- α-PbO2-type SnO2 (Pbcn), interstitial H: r2SCAN with HSE06 band edges (+/0) level relative to the valence band maximum 3.11 eV, donor ionization energy (+/0) 0.02 eV
- Ba3Zr2O7 (I4/mmm), N on O's site, site 8g at 0 0.5 0.1: HSE06 hybrid DFT (3+/2+) level relative to the valence band maximum 1.13 eV, (3+/2+) level's depth below the conduction band minimum 3.56 eV, acceptor ionization energy (0/-) 1.92 eV, (0/-) level's depth below the conduction band minimum 2.77 eV
- WZnO3F2 (Cmcm), Tm substituting for Zn (TmZn): DD-RSH-CAM (remark: further charges may be stable; 4f levels left out) (+/0) level relative to the valence band maximum 5.69 eV, donor ionization energy (+/0) 1.12 eV
- Ba2Si5N8 (Pmn21), missing Si atom (VSi), 2a (0, 0.6, 0.47): r2SCAN with HSE06 band edges (remark: further charges may be stable) (2+/+) level relative to the valence band maximum 0.78 eV, (2+/+) level's depth below the conduction band minimum 3.35 eV, (+/-) level relative to the valence band maximum 1.14 eV, (+/-) level's depth below the conduction band minimum 2.98 eV, (-/3-) level relative to the valence band maximum 2.04 eV, (-/3-) level's depth below the conduction band minimum 2.09 eV
- VScO4 (Cmcm), Mo substituting for vanadium (Mo_V): r2SCAN with HSE06 band edges (remark: further charges may be stable) (+/0) level relative to the valence band maximum 3.84 eV, donor ionization energy (+/0) 0.79 eV
- InO (I4/mmm), C on O's site: DD-RSH-CAM (4+/3+) level relative to the valence band maximum 0.48 eV, (4+/3+) level's depth below the conduction band minimum 1.86 eV, (3+/2+) level relative to the valence band maximum 0.53 eV, (3+/2+) level's depth below the conduction band minimum 1.81 eV, (2+/-) level relative to the valence band maximum 1.66 eV, (2+/-) level's depth below the conduction band minimum 0.68 eV
- Ga2Zn3CdAg2S8 (P1), Co substituting for Zn (CoZn), 1a (0.99, 0.5, 0.76): r2SCAN with HSE06 band edges (+/0) level relative to the valence band maximum 0.30 eV, donor ionization energy (+/0) 2.37 eV, acceptor ionization energy (0/-) 2.47 eV, (0/-) level's depth below the conduction band minimum 0.19 eV
- Hf2N2Se (P63/mmc), interstitial Hf: HSE06 hybrid DFT (remark: further charges may be stable) (4+/3+) level relative to the valence band maximum 0.57 eV, (4+/3+) level's depth below the conduction band minimum 0.90 eV, (3+/2+) level relative to the valence band maximum 0.95 eV, (3+/2+) level's depth below the conduction band minimum 0.52 eV
- brannerite-type V2CdO6, Cd self-interstitial (Cd_i): r2SCAN with HSE06 band edges (remark: further charges may be stable) (2+/+) level relative to the valence band maximum 2.47 eV, (2+/+) level's depth below the conduction band minimum 1.22 eV, (+/0) level relative to the valence band maximum 2.73 eV, donor ionization energy (+/0) 0.95 eV
- Sr2CaMoO6 (P21/c), Li on Ca's site: HSE06 hybrid DFT (+/-) level relative to the valence band maximum 1.18 eV, (+/-) level's depth below the conduction band minimum 2.60 eV
- GaCsSe3 (P21/c), missing Cs atom (VCs): r2SCAN+rVV10 with HSE06 band edges (remark: further charges may be stable) acceptor ionization energy (0/-) 0.65 eV, (0/-) level's depth below the conduction band minimum 2.08 eV
- beta-TeO3, Te self-interstitial (Te_i): HSE06 hybrid DFT (6+/4+) level relative to the valence band maximum 0.36 eV, (6+/4+) level's depth below the conduction band minimum 2.57 eV, (4+/2+) level relative to the valence band maximum 1.96 eV, (4+/2+) level's depth below the conduction band minimum 0.97 eV